Simulation summary

Ge3 N8 Si2 Sn1 (Pm, monoclinic), indium at the silicon position (site 1 of 2), 1 out of 4 / DFT (PBEsol) (remark: doubtful) / total spin moment m_s of the cell 0.496 Bohr magnetons / largest local magnetic moment (spin contribution) 0.182 Bohr magnetons
Au1 K1 S1 (Cmcm, orthorhombic), neutral vacancy on the sulfur sublattice, 24-site supercell, all Δμ = 0 relative to the elemental phases / DFT (PBEsol) / formation energy E_f 2.28 eV